{"compound": "defect complex of N_O and H near the interface of amorphous Al2O3 on amorphous InGaZnO4", "system": "depth in a-InGaZnO4 = 2.7 Å, relative to interface 2", "method": "hybrid DFT (HSE06)", "remark": "one site in one model; includes a wider rearrangement of the stack; an unsure charge correction; its depth differs with its charge; this method missed its lab check", "(+4/+3) charge transition level above the VBM of amorphous InGaZnO4 [eV]": 1.20}
{"compound": "gaseous WCl4", "system": "10 Pa diluted in 100 Pa N2", "method": "unimolecular rate theory on ωB97M-V//PBE0-D3(BJ)", "remark": "this method missed its lab check on main-group rates", "log10 of the upper-bound overall first-order rate of one-step unimolecular decomposition in s⁻¹ at 100 °C": -33.9, "log10 of the upper-bound overall first-order rate of one-step unimolecular decomposition in s⁻¹ at 200 °C": -23.4, "log10 of the upper-bound overall first-order rate of one-step unimolecular decomposition in s⁻¹ at 300 °C": -16.7, "log10 of the upper-bound overall first-order rate of one-step unimolecular decomposition in s⁻¹ at 400 °C": -12.2}
{"compound": "amorphous InGaZnO4 (cooled at 3 K/ps)", "system": "O atom (bonded to 2 In, 1 Ga and 1 Zn; 3.23 Å from the defect) at an O vacancy (charge +2; the missing O was bonded to 3 In; nearest metals In at 2.3 Å, In at 2.6 Å, In at 2.7 Å, Ga at 2.8 Å and Ga at 3.1 Å)", "method": "HSE06 on r2SCAN geometries", "remark": "such values missed their lab check; a learned potential made the glass", "NQCC C_Q for ¹⁷O [MHz]": 2.89}
{"compound": "O3 adsorbed on fluorinated rutile TiO2(110), with 5.2 terminal F and 5.2 bridging F per nm²", "system": "coverage 0.87 per nm², intact", "method": "r2SCAN+rVV10", "remark": "not checked against measurements; depends on the slab's thickness; the surface is metastable, as it has a lower form", "adsorption energy E_ads (negative = exothermic) [eV]": -0.25}
{"compound": "hexagonal AlSrSi", "space_group": "P-6m2, #187", "system": "cell and coordinates from the r²SCAN meta-GGA", "method": "r2SCAN + Boltzmann transport with a constant relaxation time", "remark": "this method missed its lab check on Hall coefficients for a constant mean free path; the mean Hall coefficient's sign depends on the scattering that is assumed", "ordinary RH at 295 K (H ∥ a, low-field limit, negative if electron-like) [×10⁻¹⁰ m³/C]": 1.47, "low-field ordinary RH (295 K, H ∥ c) [×10⁻¹⁰ m³/C]": -0.365, "directionally averaged low-field Hall coefficient R0 at T = 295 K [×10⁻¹⁰ m³/C]": 0.860}
{"compound": "oxygen vacancy in amorphous In–Ga–Zn–O (In:Ga:Zn = 4:1:1)", "system": "mean over samples", "method": "HISS + transition-state theory with r2SCAN prefactors", "remark": "a learned potential made the glass; not checked against measurements", "log₁₀ Dq (cm² s⁻¹), q = +2, at 100 °C": -22.5, "log₁₀ Dq (cm² s⁻¹), q = +2, at 200 °C": -17.9, "log₁₀ Dq (cm² s⁻¹), q = +2, at 300 °C": -15.0, "log₁₀ Dq (cm² s⁻¹), q = +2, at 400 °C": -12.9}
{"compound": "homogeneous gas reaction SiH2Cl2 + SiCl2 → SiH2ClSiCl3 (bond insertion)", "method": "transition-state theory with Eckart tunneling on r2SCAN-D4//ωB97X-D3(BJ)", "remark": "the same calculation in ωB97M-V missed its lab check on rates; may be far slower at low pressure", "common logarithm of the high-pressure limiting rate coefficient in cm³ molecule⁻¹ s⁻¹ at 100 °C": -18.0, "common logarithm of the high-pressure limiting rate coefficient in cm³ molecule⁻¹ s⁻¹ at 200 °C": -17.3, "common logarithm of the high-pressure limiting rate coefficient in cm³ molecule⁻¹ s⁻¹ at 300 °C": -16.8, "common logarithm of the high-pressure limiting rate coefficient in cm³ molecule⁻¹ s⁻¹ at 400 °C": -16.4}
{"compound": "OH-terminated α-cristobalite SiO2(101) bearing 4.9 single Si–OH groups per square nanometer", "system": "N atom (in C4H12N2Si; bonded to 2 C and Si; N-C 1.45 Å, N-Si 1.69 Å) of the adsorbed product of the step O-SiH(NMe2)2* + H → O-SiH(NMe2)(NMeCH2)* + H2 (earlier: SiH(NMe2)3 binds at O-H and loses NMe2 as HNMe2), at a coverage of 0.61/nm²", "method": "r2SCAN+rVV10", "remark": "the product may have lower forms", "vertical distance above the highest heavy atom of the adsorbate-free surface [angstrom]": 1.8}
{"compound": "monoclinic HZO", "space_group": "Pc, #7", "system": "H in an interstitial position (H_i), spin state with total moment 1 μB for defect charge 0 and 0 μB for defect charge -1", "method": "HISS", "remark": "one charge is never the lowest (negative U); a lower electronic state was found; such barriers missed their lab check, and real ones can be far lower", "Marcus-theory energy barrier to electron capture, initial charge 0 [eV]": 0.00}
{"compound": "adsorbed Ti(HN(CH3)2)(NH2) on the nitrogen/titanium-terminated (100) surface of TiN", "method": "r2SCAN+rVV10//rev-vdW-DF2", "remark": "the same calculation in rev-vdW-DF2 missed its lab check", "formation energy w.r.t. Ti(s) + CH4(g) + NH3(g) + H2(g) [eV]": 0.98}
{"compound": "aqueous [Ru(SO4)2(H2O)4]⁻ ion", "system": "octahedral, doublet, ligand bound by 2 sulfuryl O; ligand, in any protonation state: sulfate", "method": "B3LYP-D4/C-PCM with no outer waters", "O–H bond length of the H with the most positive partial charge [angstrom]": 0.973, "vibrational ZPE [kJ/mol]": 365.5, "CN_Ru": 6}
{"compound": "gaseous TaCl4(NC4H8)⁺", "system": "doublet, cation of: tetrachloro(pyrrolidino)tantalum", "method": "ωB97X-D3(BJ)", "shortest central atom–ligand distance d(Ta–Cl) [angstrom]": 2.241, "longest center-to-ligand Ta–Cl distance [angstrom]": 2.254, "d(Ta–N) [angstrom]": 2.240, "min ∠Cl-Ta-Cl [degrees]": 95, "maximum Cl–Ta–Cl valence angle [degrees]": 121, "minimum Cl-Ta-N angle [degrees]": 80}
{"compound": "tetragonal molybdenum disilicide", "space_group": "I4/mmm, #139", "system": "cleavage fracture on (110) planes, C11b phase, cleavage at an interlayer spacing of 2.26 Å, mixed Mo/Si termination on both faces", "method": "DFT (r2SCAN)", "remark": "not checked against measurements", "relaxed cleavage energy (sum over both faces, 1×1 cell) [J m⁻²]": 4.59, "unrelaxed work of separation (both surfaces combined) [J m⁻²]": 4.74, "theoretical cohesive strength for rigid-block separation [GPa]": 35.8, "critical opening δc at peak cohesive stress [angstrom]": 0.53, "rigid separation energy per cut bond [eV]": 0.87}
{"compound": "CH3CNCH3* -> CH3NCCH2* + H* on IrSi(011) with Si termination, in the b < a < c setting", "method": "harmonic transition-state theory on RPBE//rev-vdW-DF2", "log10 k_fwd (s⁻¹) at 200 °C": -0.3, "log10 k_fwd (s⁻¹) at 300 °C": 1.9, "log10 k_fwd (s⁻¹) at 400 °C": 3.5, "log10(k_rev/s⁻¹) at 300 °C, per site at unit coverages": 5.5}
{"compound": "the gas-phase dissociation GeMeI3⁻ → GeMeI2⁻ + I", "method": "ωB97M-V//ωB97X-D3(BJ)", "remark": "not checked against measurements", "fragmentation energy at 0 K [eV]": 1.39}
{"compound": "entrance-channel complex of the gas-phase AlCl3 + H → AlCl2 + HCl abstraction", "system": "in the doublet electronic state", "method": "ωB97M-V//ωB97X-D3(BJ)", "remark": "not checked against measurements", "ΔH(298 K) relative to separated reactants [kJ/mol]": -4.1}
{"compound": "oxygen vacancy in TiN(001)/m-HfO2(010)/TiN(001) stack (+3.7 O/nm²)", "system": "in monoclinic HfO2, 10.0 Å from the outermost electrode layer at interface 1, site with 3 Hf nearest neighbours, areal density 9.4×10¹³ cm⁻²", "method": "LAK", "remark": "one site in one model; another charge is nearly as low", "charge state at the electrode Fermi level [e]": 1, "electrons donated by the defect to the electrode (Bader)": 0.58}
{"compound": "gallium phosphide", "system": "P vacancy (VP), charge 0, spin 1/2, about Cs symmetry, nucleus: Ga with 3 P at 2.38 to 2.48 Å, 3.64 Å from the atom with the most spin", "method": "r2SCAN on HSE06 geometries", "remark": "this charge is never the stable one", "Voronoi atomic spin population ρ [electrons]": 0.130}
{"compound": "Si (Fd-3m) with B on 1.85% of the Si sites (9.2×10²⁰ cm⁻³)", "system": "periodic array of neutral dopants, at the undoped r2SCAN lattice, no spin-orbit coupling", "method": "DFT (r2SCAN)", "remark": "not checked against measurements", "v_doped/v_undoped (band velocity at the Fermi surface, supercell folding corrected)": 1, "spectral weight of the unfolded band at the Fermi surface [%]": 99, "proportion of the band's wavefunction weight on B sites at E = EF [%]": 2.6, "projected weight of the undoped band on the atom to be replaced, at the Fermi surface [%]": 1.9}
{"compound": "reaction Rh(Cp)* + O* → Rh(cyclo[CCHCHCHCH])* + OH* on Rh(211)", "method": "rev-vdW-DF2", "remark": "this method missed its lab check", "reaction barrier referenced to the separately adsorbed reactants [eV]": 1.23}
{"compound": "pristine W(110)", "system": "S atom (in CH3S; bonded to C, and to 3 W of the surface) of reacted MeSH (split into CH3S (on W) and H (on W)), at a coverage of 0.88/nm²", "method": "RPBE ΔSCF on r2SCAN+rVV10 geometries", "remark": "not checked against measurements; other products may be lower", "core-level S 2p3/2 binding-energy shift (relative to S bonded to H and C in gaseous MeSH, after adding the adsorbate-free surface's work function) [eV]": -1.70}
{"compound": "reaction Ta(Cp)* → Ta* + (Cp)* on N-terminated ε-TaN(10-11)", "method": "RPBE//rev-vdW-DF2", "remark": "the saddle has no imaginary mode on a rigid slab", "forward activation barrier from the adsorbed reactant [eV]": 3.67}
{"compound": "an isolated pair of neutral He and Lu atoms", "system": "lowest electronic state found, spin-unrestricted", "method": "scalar-relativistic Hartree-Fock", "remark": "unlike r2SCAN's", "2M_S at R = 0.1 Å": 5, "2M_S at R = 0.125 Å": 5, "2M_S at R = 0.15 Å": 5, "2M_S at R = 0.5 Å": 3}
{"compound": "bare Mo(110)", "system": "MoO2Cl2 adsorbed on a full inhibitor layer of 1,2,4-triazole (bound by triazole → C2H3N3*; 2.6 per nm²), less one molecule per cell,, 1.54 nm² cell", "method": "r2SCAN+rVV10", "minimum O(molecule)–Mo(surface) distance [angstrom]": 2.05, "closest-contact distance r_min from adsorbate Mo to surface Mo [angstrom]": 2.35, "precursor Mo height above the top non-hydrogen atom of the undisturbed layer [angstrom]": -0.3, "adsorbate net charge from Bader analysis [e]": -2.47}